First-principles data

a-InGaO (In:Ga = 1:2), In atom (bonded to 6 O at 2.09 to 2.32 Å), melt-quench model no. 7, without defects by LAK on r2SCAN geometries (remark: such values missed their lab check, which had only other elements; a learned potential made the glass) -> ¹¹⁵In C_Q 255 MHz
monoclinic Al7BN8 (Cm, #8), gold-on-boron substitution, chemically ordered alloy by G0W0 from r2SCAN + r2SCAN relaxation energies (remark: spin-orbit coupling matters here, and is left out; less sure for a partly filled d or f shell; a lower state may be missing; the host's gap may be too narrow; a doubtful quasiparticle; not converged with the cell's size; not checked against measurements) -> (+/0) thermodynamic transition level above the valence band edge 1.11 eV